crystal & case & theory & remark & change in slab spin moment due to the molecular overlayer (ferromagnetic state) [μB per molecule] \\
\hline
pristine Ni(111) & ordered monolayer of the phosphonic acid C7H9O3P (R-PO(OH)2 → RPO3H* + ½ H2, R = benzyl), coverage 4.81 molecules nm⁻², 2 per surface cell & BEEF-vdW on rev-vdW-DF2 geometries & not checked against measurements; uncertain by about 0.2 μB & 0.2 \\
pristine Co(0001) & ordered monolayer of the alcohol C18H38O (R-OH → RO* + ½ H2, R = octadecyl), coverage 3.81 molecules nm⁻², 1 per surface cell & BEEF-vdW on rev-vdW-DF2 geometries & not checked against measurements; uncertain by about 0.2 μB & 0.1 \\